With r2SCAN, we obtain for Cr at an interstitial site in zincblende GeSi (ordered phase of the alloy, minimum-energy defect configuration at each q) (remark: not checked against measurements) an elastic dipole P at charge +1, Fermi level at the valence band maximum, with P$_{ij}$ = P δ$_{ij}$ (positive for expansion of the host) of 5.7 eV. With RPBE, we obtain for Fe at the Ni position in CsCl-type AlNi (remark: not checked against measurements) a triply degenerate eigenvalue of the elastic dipole tensor (> 0 for dilatation of the crystal) of -0.1 eV.